Computed values

compound; case; functional; remark; E_seg at the most stable segregation site, relative to a substitutional site in bulk NiSi (negative if bound) [eV]
Sb substituting for Si at the coincidence interface of Pnma NiSi(010) with Ta-terminated WC-type TaN(0001); one solute atom per 1.42 nm², matched at 5:19 surface cells, rotated by 7.4°, TaN strained by 3.5% and -3%; r²SCAN; "not checked against measurements; an idealized interface, with no sites tried inside the TaN"; -0.42